Compound & Symmetry & Theory & Result \\
\hline
TbCuS$_2$ & P2$_1$/c, monoclinic & DFT (r2SCAN) & mean onsite force constant of the terbium atoms 122 N/m; mean onsite force constant of the copper atoms 66 N/m; mean onsite force constant of the sulfur atoms 123 N/m \\
Sc$_2$TiO$_5$ & Cmc2$_1$, orthorhombic & DFT (r2SCAN) & mean onsite force constant of the scandium atoms 286 N/m; mean onsite force constant of the titanium atoms 347 N/m; mean onsite force constant of the oxygen atoms 211 N/m \\
Ba$_2$Zr$_3$O$_8$ & C2/m, monoclinic & DFT (r2SCAN) & mean onsite force constant of the barium atoms 110 N/m; mean onsite force constant of the zirconium atoms 352 N/m; mean onsite force constant of the oxygen atoms 173 N/m \\
BaHf$_4$(PO$_4$)$_6$ & R$\bar{3}$, rhombohedral & DFT (r2SCAN) & mean onsite force constant of the barium atoms 87 N/m; mean onsite force constant of the hafnium atoms 419 N/m; mean onsite force constant of the phosphorus atoms 1029 N/m; mean onsite force constant of the oxygen atoms 358 N/m \\
K$_2$H$_7$P$_3$O$_9$ & P$\bar{1}$, triclinic & DFT (r2SCAN) & mean onsite force constant of the potassium atoms 38 N/m; mean onsite force constant of the hydrogen atoms 175 N/m; mean onsite force constant of the phosphorus atoms 999 N/m; mean onsite force constant of the oxygen atoms 390 N/m \\
PdBi & P6$_3$/mmc, hexagonal & DFT (r2SCAN) & mean onsite force constant of the palladium atoms 80 N/m; mean onsite force constant of the bismuth atoms 90 N/m \\
brownmillerite Sr$_2$MnAlO$_5$ & - & r²SCAN+U & mean onsite force constant of the strontium atoms 137 N/m; mean onsite force constant of the manganese atoms 284 N/m; mean onsite force constant of the aluminum atoms 452 N/m; mean onsite force constant of the oxygen atoms 196 N/m \\
half-Heusler LuNiBi & - & DFT (r2SCAN) & mean onsite force constant of the lutetium atoms 130 N/m; mean onsite force constant of the nickel atoms 97 N/m; mean onsite force constant of the bismuth atoms 145 N/m \\
double perovskite Ba2MgWO6 & Fm-3m & DFT (r2SCAN) & mean onsite force constant of the barium atoms 120 N/m; mean onsite force constant of the magnesium atoms 135 N/m; mean onsite force constant of the tungsten atoms 624 N/m; mean onsite force constant of the oxygen atoms 195 N/m \\
strontium gallium sulfide & Cccm, orthorhombic & DFT (r2SCAN) & mean onsite force constant of the strontium atoms 59 N/m; mean onsite force constant of the gallium atoms 191 N/m; mean onsite force constant of the sulfur atoms 135 N/m \\
inverse trirutile Cr$_2$TeO$_6$ & - & r²SCAN+U & mean onsite force constant of the chromium atoms 368 N/m; mean onsite force constant of the tellurium atoms 697 N/m; mean onsite force constant of the oxygen atoms 267 N/m \\
AgCuPSe$_4$ & I$\bar{4}$, tetragonal & r²SCAN+rVV10 & mean onsite force constant of the silver atoms 61 N/m; mean onsite force constant of the copper atoms 87 N/m; mean onsite force constant of the phosphorus atoms 236 N/m; mean onsite force constant of the selenium atoms 124 N/m \\
AuOF & R-3 & DFT (r2SCAN) & mean onsite force constant of the gold atoms 510 N/m; mean onsite force constant of the oxygen atoms 291 N/m; mean onsite force constant of the fluorine atoms 137 N/m \\
LiCo$_5$S$_8$ & F$\bar{4}$3m, cubic & DFT (r2SCAN) & mean onsite force constant of the lithium atoms 71 N/m; mean onsite force constant of the cobalt atoms 203 N/m; mean onsite force constant of the sulfur atoms 166 N/m \\
Zr$_3$GeO$_8$ & I$\bar{4}$2m, tetragonal & DFT (r2SCAN) & mean onsite force constant of the zirconium atoms 346 N/m; mean onsite force constant of the germanium atoms 516 N/m; mean onsite force constant of the oxygen atoms 241 N/m \\
LaAl$_3$(BO$_3$)$_4$ & R32, rhombohedral & DFT (r2SCAN) & mean onsite force constant of the lanthanum atoms 238 N/m; mean onsite force constant of the aluminum atoms 301 N/m; mean onsite force constant of the boron atoms 632 N/m; mean onsite force constant of the oxygen atoms 368 N/m \\
hexagonal zirconium(II) oxide & - & DFT (r2SCAN) & mean onsite force constant of the zirconium atoms 298 N/m; mean onsite force constant of the oxygen atoms 189 N/m \\
BaV$_2$F$_{12}$ & C2, monoclinic & r²SCAN+rVV10 & mean onsite force constant of the barium atoms 92 N/m; mean onsite force constant of the vanadium atoms 688 N/m; mean onsite force constant of the fluorine atoms 163 N/m \\
SrCaZnBi$_2$ & Cmc2$_1$, orthorhombic & r²SCAN+rVV10 & mean onsite force constant of the strontium atoms 49 N/m; mean onsite force constant of the calcium atoms 70 N/m; mean onsite force constant of the zinc atoms 58 N/m; mean onsite force constant of the bismuth atoms 85 N/m \\
Cs$_2$IrTe$_3$O$_{12}$ & C2/m, monoclinic & DFT (r2SCAN) & mean onsite force constant of the cesium atoms 37 N/m; mean onsite force constant of the iridium atoms 598 N/m; mean onsite force constant of the tellurium atoms 628 N/m; mean onsite force constant of the oxygen atoms 218 N/m \\
V$_3$Se$_4$ & C2/m, monoclinic & DFT (r2SCAN) & mean onsite force constant of the vanadium atoms 137 N/m; mean onsite force constant of the selenium atoms 140 N/m \\
Th$_2$Pd$_2$In & P4/mbm, tetragonal & DFT (r2SCAN) & mean onsite force constant of the thorium atoms 102 N/m; mean onsite force constant of the palladium atoms 68 N/m; mean onsite force constant of the indium atoms 63 N/m \\
ScCoC2 & P4/nmm & DFT (r2SCAN) & mean onsite force constant of the scandium atoms 178 N/m; mean onsite force constant of the cobalt atoms 280 N/m; mean onsite force constant of the carbon atoms 293 N/m \\
ZnRh$_2$Te$_4$ & Fd$\bar{3}$m, cubic & r²SCAN+rVV10 & mean onsite force constant of the zinc atoms 71 N/m; mean onsite force constant of the rhodium atoms 212 N/m; mean onsite force constant of the tellurium atoms 152 N/m \\